Simulation summary

According to r2SCAN-D4/SMD//B3LYP-D4, the breaking of the Ga-O bond in a cluster model of Ga2O3, GaF2(H2O)-OGa(OH)2(H2O), on reaction with HF2⁻ in the aqueous phase (pathway with the entering group first bound to the metal, at 1 M etchant with 3 more explicit waters) (remark: this method missed its lab check; includes the metal's uptake of water; the metal may hold too few waters; forms with a further bridge, which can be much lower, were left out) has a Gibbs energy of the reactant complex relative to the separated reactants (25 °C) of -23.4 kJ/mol, a Gibbs energy of the first transition state relative to the separated reactants (Ga-F forms and H transfer, 25 °C) of -15.6 kJ/mol, a Gibbs energy of the first intermediate relative to the separated reactants (with the bond whole and a new group other than water on the metal, 25 °C) of -46.4 kJ/mol, a Gibbs energy of the second transition state relative to the separated reactants (Ga-F forms, 25 °C) of -29.2 kJ/mol, a Gibbs energy of the second intermediate relative to the separated reactants (with the bond whole and a new group other than water on the metal, 25 °C) of -68.4 kJ/mol and a Gibbs energy of the third transition state relative to the separated reactants (Ga-O breaks, 25 °C) of -37.2 kJ/mol.